First-principles data

Crystal, Space group, Theory, Result
YZrNi8B2, P6/mmm, r²SCAN, calculated electronic band gap 0.00 eV
CuMo2O7, P2/c, r2SCAN+U, atomic volume 15.3 Å³ per atom